Calculated properties

BeSn2F6 (space group C2/c) by r2SCAN+rVV10 → average volume per atom 14.9 Å³ per atom
MgMn3O7 (space group R-3) by HSE06 → size of the largest magnetic moment inside any manganese atomic sphere 2.62 μ_B
zinc fluorosilicate (ZnSiF6) (space group P-31c) by r2SCAN shifted to the HSE06 gap → direct absorption onset at α = 1 μm⁻¹ 9.14 eV, calculated E_onset − E_g 0.69 eV, direct absorption onset at α = 10 μm⁻¹ 9.53 eV, direct absorption coefficient at 589 nm 0.00 per μm, photovoltaic efficiency limit of a 0.5 μm film from direct optical transitions 0.0 %
CaPd6Al12 (space group R-3m) by r²SCAN → CIE L* 82, CIELAB a* -2, CIE b* 0.00, colour coordinate C* (CIELAB) 2